We ran GGA-PBEsol on ordered Cd0.25Zn0.75S0.5Se0.5 (R3m) (remark: doubtful) and found that its average ε∞ is 6.850 and its directionally averaged long-wavelength refractive index is 2.617. We ran GGA-PBE on BaCd2P2 (P-3m1) (on the lattice of BaCd2As2) and found that its bulk modulus K is 34 GPa.